[DFT (LDA)] AlCNi3 (space group Pm-3m): density of states within about 0.2 eV of the Fermi energy = 0.410 states/eV per atom
[DFT-PBE] Pt2GeSi (space group Pmn21): density of states within about 0.2 eV of the Fermi energy = 0.233 states/eV per atom
[optB86b-vdW] delta-AuSn (space group P63/mmc), +3% [0001]/[11-20] shear strain: density of states within about 0.2 eV of the Fermi energy = 0.332 states/eV per atom, mean Fermi speed = 11.27 10⁵ m/s, E_strained − E_unstrained = 1.598 meV atom⁻¹, shear stress τ = 0.768 GPa
[DFT-PBEsol] Ge3SiO8 (space group P2), under biaxial strain of -2.25% in the (100) plane: cell parameter a = 4.346 Å, lattice parameter b = 5.154 Å, length of lattice vector c = 4.612 Å, ρ = 6.012 g/cc, mean NN distance = 1.809 Å, minimum first-shell coordination distance d_min of Si = 1.765 Å
[DFT-PBEsol] Ba2ZrMoO6 (space group Fm-3m), -1.2% uniaxial strain along [111]: cell parameter a = 8.197 Å, ρ = 6.729 g/cc, mean NN distance = 2.184 Å, minimum first-shell coordination distance d_min of Zr = 2.100 Å, distance from Zr to its farthest first-shell neighbor = 2.100 Å, average Poisson strain = 0.365 %
[WC] BaCaTi2O6 (space group P4mm) (remark: doubtful): effective mass of electrons = 0.67 m0
[DFT-PBEsol] Hf2Zr2Si3Ge (space group Pm): enthalpy of formation = -0.92 eV/atom
[DFT-PBE] half-Heusler LuNiBi: bulk modulus = 83 GPa